First-principles data

Compound	System	Functional	Remark	Electrostatic potential step at 2 V/nm [mV]
3L WSe2 (AbA/BcB/AbA)	sites lettered from the bottom, anions in capitals, in an applied vertical field D/ε0, positive upward, atoms held fixed, steps are vacuum above minus below, without the applied field's own drop	r2SCAN+rVV10	not checked against measurements	3335.4
a 3-layer stack of MoS2 in AbA CaC AbA stacking	sites lettered from the bottom, anions in capitals, in an applied vertical field D/ε0, positive upward, atoms held fixed, steps are vacuum above minus below, without the applied field's own drop	rev-vdW-DF2	not checked against measurements	3140.5